Computed values

* TiSi (Cmmm, #65), +3% equibiaxial strain in (100): vdW-DF2 (remark: doubtful) energy relative to the unstrained cell 13.90 meV/atom